Relaxed structures from a DFT study of Te on Si's site at the perfect screw dislocation in Si (Fd-3m)

They can include metastable forms and reference structures, such as a clean host or a free molecule. Learned potentials proposed many of the starting structures, and made any amorphous part.

The defect in the dipole's cell (Si575Te), relaxed in r2SCAN:
576
Lattice="20.3435 -18.8596 1.9249 19.8426 18.8596 -1.9245 0 0 15.3992" pbc="T T T"
Si 28.884 9.815 -0.955
Si 13.288 8.966 -0.687
Si 26.651 9.073 -0.733
Si 13.282 6.611 -0.623
Si 15.507 9.772 -0.551
Si 24.413 13.006 -0.577
Si 17.762 5.878 -0.461
Si 24.434 5.927 -0.532
Si 19.98 6.684 -0.451
Si 19.973 9.04 -0.493
Si 22.194 9.844 -0.536
Si 15.506 12.13 -0.52
Si 22.189 12.202 -0.486
Si 17.724 12.932 -0.446
Si 17.789 3.525 -0.322
Si 17.704 15.287 -0.315
Si 19.915 16.101 -0.295
Si 13.568 -0.449 0.049
Si 15.732 0.369 -0.029
Si 39.063 0.377 0.007
Si 19.853 18.451 -0.046
Si 5.599 0.437 0.079
Si 28.786 0.534 0.286
Si 24.653 -3.485 0.396
Si 13.501 -2.807 0.361
Si 5.492 2.78 0.362
Si 34.519 3.465 0.389
Si 26.876 -2.687 0.541
Si 32.3 2.645 0.512
Si 11.316 -3.698 0.646
Si 7.722 3.505 0.613
Si 11.301 -6.017 0.72
Si 7.717 5.88 0.71
Si 29.149 -6.67 0.842
Si 30.01 6.67 0.847
Si 29.157 -9.035 0.924
Si 30.013 9.028 0.923
Si 9.051 -6.686 1.045
Si 9.933 9.015 0.976
Si 9.931 6.651 1.055
Si 31.364 -5.9 1.187
Si 27.746 3.684 1.245
Si 27.759 6.004 1.171
Si 12.167 9.762 1.194
Si 25.543 9.847 1.24
Si 31.355 -3.526 1.281
Si 12.203 2.682 1.349
Si 14.41 5.848 1.347
Si 25.543 12.211 1.301
Si 6.766 -2.667 1.375
Si 16.632 6.647 1.439
Si 23.321 6.708 1.404
Si 16.627 9.002 1.39
Si 23.316 9.064 1.372
Si 18.847 9.806 1.431
Si 14.384 12.912 1.393
Si 4.548 -3.491 1.497
Si 33.588 -2.805 1.529
Si 25.561 2.796 1.528
Si 14.423 3.49 1.491
Si 21.102 5.904 1.48
Si 18.84 12.161 1.474
Si 21.058 12.966 1.462
Si 10.284 -0.55 1.603
Si 18.912 2.739 1.635
Si 21.123 3.549 1.613
Si 21.032 15.32 1.602
Si 33.473 -0.461 1.807
Si 25.499 0.438 1.839
Si 23.334 -0.378 1.916
Si 2.201 0.406 1.906
Si 12.402 0.357 1.883
Si 18.986 0.389 1.903
Si 35.697 0.356 1.907
Si 16.78 -0.425 1.953
Si 6.678 -0.342 2.027
Si 19.153 -16.13 2.184
Si 21.372 -15.337 2.205
Si 21.279 -3.528 2.211
Si 16.826 -2.776 2.189
Si 14.615 -3.582 2.292
Si 23.493 -2.719 2.259
Si 35.649 2.7 2.266
Si 4.366 3.567 2.288
Si 21.376 -12.983 2.382
Si 16.868 -12.231 2.39
Si 23.587 -12.162 2.412
Si 16.806 -9.875 2.438
Si 19.082 -6.635 2.351
Si 14.621 -5.936 2.426
Si 21.318 -5.882 2.368
Si 14.641 -13.03 2.467
Si 23.616 -9.806 2.495
Si 25.802 -6.624 2.524
Si 10.152 -2.772 2.514
Si 12.401 -9.086 2.626
Si 18.958 -8.957 2.61
Si 25.827 -8.979 2.595
Si 12.409 -6.738 2.633
Si 28.045 -3.493 2.587
Si 31.148 3.481 2.557
Si 28.039 -5.861 2.709
Si 8.818 2.864 2.659
Si 31.143 5.846 2.699
Si 28.802 0.561 2.808
Si 8.71 0.558 2.933
Si 28.887 9.829 2.902
Si 7.931 -5.867 3.035
Si 11.063 5.849 3.048
Si 32.512 -6.747 3.11
Si 28.901 2.867 3.085
Si 26.658 9.072 3.145
Si 7.945 -3.499 3.154
Si 30.253 -2.771 3.229
Si 11.065 3.483 3.188
Si 13.286 6.637 3.233
Si 26.658 6.715 3.157
Si 13.281 8.999 3.169
Si 24.435 5.933 3.327
Si 15.507 9.781 3.299
Si 22.191 9.837 3.311
Si 15.5 12.137 3.33
Si 24.409 12.995 3.262
Si 34.716 -3.593 3.447
Si 17.756 5.87 3.386
Si 19.975 6.677 3.395
Si 19.97 9.033 3.354
Si 22.187 12.194 3.361
Si 17.719 12.94 3.406
Si 36.928 -2.787 3.549
Si 3.399 -2.723 3.478
Si 15.561 2.701 3.473
Si 17.778 3.514 3.524
Si 24.451 3.579 3.453
Si 17.696 15.296 3.538
Si 22.241 2.77 3.56
Si 19.908 16.105 3.559
Si 26.767 -0.338 3.711
Si 3.246 -0.383 3.821
Si 36.874 -0.434 3.781
Si 15.605 0.359 3.829
Si 22.29 0.42 3.83
Si 39.082 0.38 3.832
Si 19.834 18.454 3.827
Si 13.379 -0.456 3.93
Si 20.1 -0.397 3.857
Si 5.41 0.433 3.898
Si 32.499 0.354 3.855
Si 22.503 -16.107 4.111
Si 18.026 -15.355 4.142
Si 17.947 -3.549 4.131
Si 20.163 -2.748 4.109
Si 30.379 -0.548 4.136
Si 24.64 -3.483 4.244
Si 13.487 -2.8 4.212
Si 5.476 2.791 4.214
Si 17.996 -12.999 4.289
Si 24.699 -12.939 4.348
Si 20.215 -12.194 4.283
Si 15.745 -6.719 4.337
Si 22.45 -6.649 4.313
Si 17.959 -5.903 4.281
Si 34.514 3.485 4.25
Si 13.529 -12.242 4.44
Si 20.243 -9.838 4.363
Si 15.727 -9.075 4.39
Si 22.455 -9.005 4.368
Si 24.672 -5.845 4.403
Si 26.86 -2.664 4.364
Si 32.293 2.678 4.39
Si 26.92 -12.155 4.514
Si 13.513 -9.889 4.51
Si 26.935 -9.801 4.538
Si 11.256 -3.524 4.461
Si 7.662 3.681 4.499
Si 11.261 -5.899 4.558
Si 7.676 5.999 4.575
Si 29.155 -6.686 4.699
Si 30.013 6.652 4.689
Si 29.158 -9.044 4.776
Si 9.939 9.025 4.83
Si 30.008 9.015 4.769
Si 9.046 -6.668 4.903
Si 9.927 6.666 4.901
Si 31.406 -6.021 5.022
Si 27.799 5.883 5.035
Si 31.417 -3.702 5.095
Si 27.806 3.509 5.131
Si 12.166 9.778 5.073
Si 25.527 9.871 5.087
Si 6.774 -2.7 5.194
Si 12.214 2.651 5.228
Si 14.409 5.836 5.193
Si 16.628 9.001 5.237
Si 23.31 9.066 5.223
Si 25.53 12.223 5.153
Si 4.555 -3.509 5.333
Si 14.431 3.474 5.345
Si 21.095 5.908 5.33
Si 16.631 6.642 5.288
Si 23.312 6.71 5.255
Si 18.85 9.805 5.279
Si 18.845 12.162 5.319
Si 14.386 12.912 5.253
Si 21.065 12.97 5.309
Si 33.602 -2.814 5.377
Si 25.575 2.788 5.379
Si 21.043 15.326 5.446
Si 8.693 0.532 5.453
Si 18.904 2.74 5.481
Si 21.115 3.554 5.46
Si 33.663 -0.456 5.688
Si 6.576 -0.376 5.731
Si 18.966 0.389 5.73
Si 25.688 0.444 5.657
Si 16.775 -0.427 5.759
Si 23.463 -0.371 5.758
Si 2.197 0.41 5.802
Si 35.828 0.36 5.765
Si 12.301 0.326 5.877
Si 19.165 -16.13 6.026
Si 21.376 -15.321 6.049
Si 16.819 -2.775 6.034
Si 14.611 -3.589 6.138
Si 21.291 -3.523 6.066
Si 23.509 -2.713 6.116
Si 35.671 2.699 6.105
Si 4.36 3.571 6.142
Si 21.357 -12.965 6.189
Si 16.873 -12.214 6.233
Si 19.096 -6.686 6.2
Si 21.315 -5.879 6.21
Si 14.652 -13.018 6.327
Si 23.574 -12.157 6.262
Si 16.87 -9.858 6.281
Si 23.576 -9.802 6.3
Si 19.087 -9.041 6.256
Si 14.623 -5.942 6.267
Si 25.802 -9.015 6.429
Si 12.402 -6.73 6.435
Si 25.794 -6.653 6.364
Si 28.012 -3.5 6.408
Si 8.826 2.752 6.365
Si 31.119 3.481 6.434
Si 12.391 -9.086 6.452
Si 10.16 -2.88 6.506
Si 28.018 -5.867 6.55
Si 31.128 5.85 6.556
Si 30.359 -0.579 6.657
Si 28.881 9.815 6.745
Si 10.269 -0.574 6.782
Si 7.915 -5.863 6.894
Si 30.26 -2.885 6.934
Si 11.047 5.844 6.89
Si 32.507 -6.727 7.009
Si 7.913 -3.498 7.033
Si 11.033 3.477 7.009
Si 26.649 6.725 6.959
Si 13.29 8.966 7.013
Si 26.649 9.073 6.967
Si 28.911 2.756 7.078
Si 13.283 6.611 7.077
Si 15.508 9.772 7.149
Si 24.413 13.006 7.123
Si 17.762 5.879 7.238
Si 24.434 5.928 7.168
Si 19.98 6.684 7.249
Si 19.973 9.04 7.206
Si 22.194 9.845 7.164
Si 15.506 12.13 7.18
Si 22.189 12.202 7.214
Si 34.713 -3.594 7.302
Si 3.419 -2.725 7.318
Si 15.578 2.712 7.33
Si 24.445 3.573 7.297
Si 17.724 12.932 7.254
Si 36.922 -2.785 7.41
Si 22.234 2.769 7.4
Si 17.789 3.525 7.378
Si 17.704 15.287 7.383
Si 19.916 16.1 7.404
Si 32.395 0.321 7.559
Si 22.287 0.416 7.633
Si 19.854 18.451 7.65
Si 3.375 -0.383 7.673
Si 13.568 -0.448 7.749
Si 20.08 -0.398 7.683
Si 26.664 -0.37 7.704
Si 36.873 -0.436 7.679
Si 15.731 0.372 7.671
Si 39.063 0.38 7.705
Si 5.599 0.438 7.776
Si 22.493 -16.096 7.961
Si 18.038 -15.343 7.983
Si 17.942 -3.557 7.975
Si 20.154 -2.748 7.951
Si 28.784 0.532 7.985
Si 18.011 -12.99 8.125
Si 20.227 -12.183 8.115
Si 17.961 -5.914 8.109
Si 24.647 -3.502 8.096
Si 13.5 -2.807 8.062
Si 5.491 2.782 8.057
Si 34.521 3.468 8.085
Si 24.694 -12.934 8.198
Si 20.232 -9.83 8.159
Si 15.741 -9.079 8.217
Si 22.448 -9.016 8.202
Si 15.743 -6.722 8.186
Si 22.444 -6.661 8.152
Si 24.666 -5.86 8.245
Si 26.868 -2.694 8.24
Si 32.302 2.645 8.21
Si 13.516 -12.23 8.289
Si 11.315 -3.698 8.345
Si 7.721 3.507 8.311
Si 26.909 -12.133 8.409
Si 13.514 -9.867 8.351
Si 26.917 -9.783 8.401
Si 11.301 -6.017 8.419
Si 7.715 5.882 8.405
Si 29.149 -6.671 8.542
Si 30.01 6.669 8.546
Si 29.151 -9.035 8.623
Si 30.012 9.028 8.62
Si 9.05 -6.686 8.744
Si 9.933 9.015 8.672
Si 9.929 6.652 8.753
Si 31.363 -5.901 8.887
Si 27.746 3.684 8.944
Si 27.759 6.003 8.87
Si 12.167 9.762 8.893
Si 25.542 9.848 8.94
Si 31.355 -3.526 8.981
Si 12.204 2.683 9.049
Si 14.41 5.849 9.047
Si 25.543 12.212 9
Si 6.765 -2.666 9.075
Si 16.633 6.647 9.138
Si 23.321 6.708 9.104
Si 16.628 9.003 9.089
Si 23.316 9.065 9.072
Si 18.848 9.806 9.131
Si 14.384 12.911 9.092
Si 4.548 -3.49 9.196
Si 33.587 -2.805 9.228
Si 25.561 2.796 9.227
Si 14.423 3.491 9.191
Si 21.102 5.905 9.18
Si 18.84 12.161 9.173
Si 21.058 12.966 9.162
Si 10.285 -0.549 9.303
Si 18.912 2.74 9.335
Si 21.123 3.55 9.313
Si 21.032 15.32 9.301
Si 33.473 -0.462 9.506
Si 25.498 0.438 9.538
Si 23.334 -0.379 9.615
Si 2.203 0.403 9.599
Si 12.402 0.358 9.583
Si 18.986 0.391 9.602
Si 35.697 0.356 9.605
Si 16.779 -0.422 9.651
Si 6.678 -0.341 9.725
Si 19.158 -16.128 9.876
Si 21.369 -15.314 9.898
Si 21.28 -3.533 9.908
Si 16.825 -2.772 9.882
Si 21.353 -12.959 10.028
Si 19.09 -6.693 10.037
Si 21.307 -5.886 10.046
Si 14.616 -3.583 9.991
Si 23.491 -2.72 9.955
Si 35.65 2.699 9.961
Si 4.367 3.567 9.984
Si 16.871 -12.223 10.067
Si 23.568 -12.15 10.11
Si 16.866 -9.866 10.12
Si 23.575 -9.793 10.137
Si 19.083 -9.05 10.063
Si 14.624 -5.938 10.118
Si 14.649 -13.029 10.162
Si 25.797 -6.628 10.214
Si 10.152 -2.771 10.214
Si 12.4 -9.086 10.317
Si 25.794 -8.982 10.281
Si 12.411 -6.738 10.331
Si 28.043 -3.495 10.284
Si 31.149 3.48 10.254
Si 28.034 -5.863 10.406
Si 8.819 2.865 10.356
Si 31.144 5.845 10.397
Si 28.802 0.56 10.506
Si 8.71 0.559 10.631
Si 28.888 9.829 10.6
Si 7.931 -5.867 10.735
Si 11.063 5.85 10.746
Si 32.512 -6.748 10.809
Si 28.901 2.866 10.783
Si 26.659 9.072 10.844
Si 7.945 -3.498 10.854
Si 30.251 -2.772 10.928
Si 11.065 3.484 10.886
Si 13.286 6.637 10.932
Si 26.659 6.715 10.856
Si 13.281 8.999 10.868
Si 24.435 5.933 11.026
Si 15.507 9.781 10.999
Si 22.191 9.837 11.012
Si 15.5 12.137 11.03
Si 24.409 12.996 10.963
Si 34.715 -3.594 11.146
Si 17.756 5.871 11.086
Si 19.975 6.678 11.095
Si 19.97 9.034 11.054
Si 22.187 12.194 11.061
Si 17.719 12.94 11.106
Si 36.928 -2.789 11.248
Si 3.399 -2.723 11.178
Si 15.562 2.702 11.172
Si 17.778 3.515 11.223
Si 24.451 3.579 11.152
Si 17.696 15.296 11.238
Si 22.241 2.77 11.259
Si 19.908 16.104 11.259
Si 26.767 -0.339 11.409
Si 3.246 -0.383 11.518
Si 36.874 -0.436 11.479
Si 15.605 0.361 11.528
Si 22.29 0.42 11.528
Si 39.082 0.375 11.528
Si 19.833 18.454 11.526
Si 13.38 -0.455 11.629
Si 20.099 -0.395 11.556
Si 5.411 0.432 11.597
Si 32.499 0.353 11.553
Si 22.505 -16.11 11.788
Si 18.026 -15.356 11.833
Si 17.946 -3.548 11.82
Si 20.162 -2.746 11.802
Si 30.379 -0.549 11.835
Si 17.957 -5.901 11.938
Si 24.639 -3.482 11.94
Si 13.487 -2.799 11.909
Si 5.478 2.79 11.909
Si 34.513 3.482 11.946
Si 17.998 -13.001 11.967
Si 24.697 -12.939 12.03
Si 20.216 -12.195 11.957
Si 20.241 -9.839 11.959
Si 15.73 -9.076 12.045
Si 22.452 -9.004 12.041
Si 15.745 -6.719 12.033
Si 22.447 -6.648 11.991
Si 13.53 -12.243 12.132
Si 24.67 -5.844 12.093
Si 26.859 -2.664 12.062
Si 32.291 2.677 12.089
Si 26.918 -12.153 12.21
Si 13.515 -9.89 12.199
Si 26.929 -9.799 12.213
Si 11.256 -3.524 12.161
Si 7.663 3.681 12.197
Si 11.262 -5.899 12.255
Si 7.677 6 12.27
Si 29.153 -6.685 12.394
Si 30.014 6.652 12.387
Si 29.154 -9.043 12.469
Si 9.936 9.025 12.525
Si 30.011 9.015 12.466
Si 9.047 -6.668 12.602
Si 9.928 6.667 12.599
Si 31.404 -6.021 12.721
Si 27.8 5.883 12.734
Si 31.415 -3.703 12.793
Si 27.807 3.509 12.829
Si 12.164 9.778 12.771
Si 25.529 9.871 12.787
Si 6.774 -2.7 12.895
Si 12.213 2.651 12.927
Si 14.409 5.835 12.893
Si 16.628 9.001 12.937
Si 23.311 9.066 12.923
Si 25.53 12.224 12.853
Si 4.554 -3.507 13.034
Si 14.431 3.473 13.044
Si 21.095 5.908 13.029
Si 16.631 6.642 12.988
Si 23.312 6.71 12.954
Si 18.85 9.805 12.979
Si 18.845 12.162 13.019
Si 14.386 12.912 12.952
Si 21.065 12.97 13.009
Si 33.601 -2.817 13.076
Si 25.575 2.788 13.078
Si 21.043 15.326 13.146
Si 8.693 0.532 13.152
Si 18.903 2.74 13.181
Si 21.115 3.553 13.16
Si 33.66 -0.459 13.387
Si 6.576 -0.376 13.431
Si 18.965 0.389 13.428
Si 25.689 0.445 13.356
Si 16.775 -0.428 13.456
Si 23.462 -0.369 13.456
Si 2.199 0.405 13.502
Si 35.826 0.352 13.464
Si 12.301 0.326 13.576
Si 19.162 -16.135 13.717
Si 21.383 -15.351 13.736
Si 18.955 -8.959 13.709
Si 16.819 -2.777 13.726
Si 21.382 -12.995 13.835
Si 14.61 -3.587 13.836
Si 21.29 -3.516 13.762
Si 23.51 -2.71 13.813
Si 35.658 2.689 13.805
Si 4.365 3.563 13.842
Si 16.87 -12.226 13.91
Si 23.609 -9.815 13.944
Si 19.084 -6.629 13.883
Si 21.321 -5.874 13.89
Si 14.646 -13.021 14.024
Si 23.59 -12.169 13.962
Si 16.811 -9.871 13.968
Si 14.62 -5.94 13.959
Si 12.395 -9.086 14.144
Si 25.827 -9.009 14.122
Si 12.4 -6.729 14.134
Si 25.795 -6.647 14.056
Si 28.012 -3.498 14.106
Si 8.825 2.752 14.065
Si 31.12 3.482 14.134
Si 28.021 -5.865 14.248
Si 10.161 -2.88 14.206
Si 31.127 5.85 14.256
Si 30.359 -0.578 14.356
Si 10.269 -0.574 14.482
Si 7.915 -5.863 14.593
Si 30.261 -2.885 14.633
Si 11.047 5.844 14.589
Si 32.506 -6.727 14.707
Si 7.914 -3.498 14.733
Si 11.032 3.477 14.708
Si 26.649 6.724 14.658
Si 28.911 2.758 14.777
Si 34.712 -3.595 15.002
Si 3.418 -2.724 15.02
Si 15.578 2.709 15.03
Si 24.446 3.573 14.996
Si 36.922 -2.787 15.11
Si 22.234 2.768 15.1
Si 32.395 0.321 15.259
Si 22.287 0.416 15.332
Si 3.374 -0.381 15.377
Si 20.079 -0.398 15.381
Si 26.666 -0.366 15.404
Si 36.871 -0.437 15.38
Si 22.498 -16.101 15.66
Si 18.032 -15.371 15.681
Si 17.939 -3.55 15.673
Si 20.154 -2.749 15.65
Si 17.957 -13.018 15.826
Si 20.234 -12.459 15.814
Si 17.947 -5.907 15.808
Si 24.706 -12.942 15.898
Te 20.229 -9.823 15.859
Si 15.728 -9.068 15.918
Si 22.721 -8.927 15.905
Si 15.73 -6.713 15.886
Si 22.455 -6.601 15.852
Si 24.691 -5.843 15.946
Si 13.517 -12.23 15.989
Si 26.918 -12.135 16.11
Si 13.505 -9.866 16.052
Si 26.924 -9.786 16.103
